Computed values

non-crystalline Ga-Zn oxide of metal composition Ga:Zn = 2:1, Ga atom (bonded to 4 O; 3.55 Å from the defect) at an O vacancy (charge +2; the missing O was bonded to 2 Ga and 1 Zn; nearest metals Ga at 1.9 Å, Ga at 2.2 Å, Zn at 2.5 Å, Ga at 3.4 Å and Ga at 3.5 Å) by DFT-r2SCAN (remark: not checked against measurements; a learned potential made the glass; without the cell's charged background, about 0.2 eV higher per unit of positive charge; with the core hole its sign may differ) => Ga 1s BE shift (initial state only) vs. mean Ga BE of the defect-free film -0.08 eV, initial-state Ga 1s core-level binding energy shift relative to the same atom in the defect-free structure -0.03 eV